Simulation summary

We ran RPBE on rescaled r2SCAN geometries on chlorine trapped by the titanium vacancy in hexagonal Ti2AlC [P63/mmc] (Cl next to 3 Ti, one Al atom moved from its own site to a site of Ti, including the vacancy's formation, Cl taken from Cl2 gas, removed Ti referred to the pure element) (remark: not checked against measurements) and found that its heat of solution without zero-point correction is 1.93 eV and its solution energy including r2SCAN zero-point energy is 1.95 eV.
When Co interstitial in a-GeSe (charge 0, mean over cells' lowest sites) is calculated with DD-PBE0 on r2SCAN geometries (remark: not checked against measurements; a learned potential made the glass; an electronic state is unsure), the solution energy (atomic Co reference) is -4.41 eV.
We ran r2SCAN+rVV10 on one Ne atom in MgAl2O4 in the amorphous state (at one cell's lowest site, centred 2.65 Å from the nearest atom of the undisturbed glass, closest contact Ne to O 2.70 Å) (remark: not checked against measurements; a learned potential made the glass) and found that its E(host + dissolved gas) − E(host) − E(free gas) is -0.03 eV and its zero-point energy (ZPE) contribution to the energy of solution is 0.02 eV.
We ran PBEsol on r2SCAN geometries on Ca on Ti's site in Ti [P63/mmc] (remark: not checked against measurements) and found that its solution energy of Ca relative to bulk Ca is 1.98 eV.